Calculated properties

cubic AuCaBi by r²SCAN → enthalpy of formation -0.81 eV/atom
PtAu [P-3m1, No. 164] by r²SCAN → resistivity ρ at 300 K 12.0 micro-ohm cm [experiment: Au0.5Pt0.5 (alloy): resistivity 43.5 μΩ cm (quenched single-phase solid solution, approximate maximum near 50% Au)]
MnGa [Pm-3m] by MS-PBEl → magnetization M 1.67 μ_B/atom
ScPt₂Zn₃ [P6/mmm, No. 191] by vdW-DF-C09 → mean atomic volume 15.9 A^3/atom